{"compound": "AlGa2As3", "space_group": "No. 156", "method": "r2SCAN meta-GGA", "density [g/cm³]": 4.749, "mean distance to the nearest neighbour [Å]": 2.454, "lattice constant a [Å]": 4.010, "lattice constant c [Å]": 9.821, "mean distance from the Al site to its 4 nearest neighbours [Å]": 2.454}
{"compound": "beta-NiZn", "space_group": "Pm-3m", "experiment": "a = 2.92 Å (β, cP2)", "method": "DFT (PBE)", "density [g/cm³]": 8.548, "mean distance to the nearest neighbour [Å]": 2.502, "lattice constant a [Å]": 2.889, "mean distance from the Zn site to its 8 nearest neighbours [Å]": 2.502}
{"compound": "AgPb4Se4S4", "space_group": "R3m", "method": "DFT (PBE)", "density [g/cm³]": 6.072, "mean distance to the nearest neighbour [Å]": 2.671, "lattice constant a [Å]": 8.137, "lattice constant c [Å]": 19.76, "mean distance from the Ag site to its 4 nearest neighbours [Å]": 2.577}
{"compound": "La2ZnZrO6", "space_group": "No. 225", "method": "DFT (PBEsol)", "density [g/cm³]": 6.754, "mean distance to the nearest neighbour [Å]": 2.171, "lattice constant a [Å]": 8.050, "mean distance from the Zr site to its 6 nearest neighbours [Å]": 2.026}